Computed values

Q: What does r2SCAN meta-GGA give for NbCuAlH (P4/nmm)?
A: The density is 6.66 g/cm³, the cohesive energy is 4.32 eV/atom and the states at Fermi level is 0.10 per eV per atom.